DFT results

TiPd5Ag2 (I4/mmm) | r²SCAN | wavelength of the dip in reflectivity 740 nm | reflectance R(λ_dip) 61 %
AgGa2 (P4/mmm, no. 123) | r²SCAN | wavelength of the dip in reflectivity 640 nm | reflectance R(λ_dip) 67 %
ScSe2S (Cmcm, no. 63) | r2SCAN+rVV10 | wavelength of the dip in reflectivity 530 nm | reflectance R(λ_dip) 43 %
Sc2RhPtIn4 (Amm2, no. 38) | r²SCAN | wavelength of the dip in reflectivity 580 nm | reflectance R(λ_dip) 49 %